Al3GaSSeTe2, 2D sheet by MACE-MPA-0 (machine-learned potential) => alloy formation energy referenced to the corresponding Ga4Te2SeS and Al4Te2SeS sheets -3.363 meV/atom
Al2Ga2SSeTe2, 2D sheet by DFT (PBEsol) => alloy formation energy referenced to the corresponding Ga4Te2SeS and Al4Te2SeS sheets -9.792 meV/atom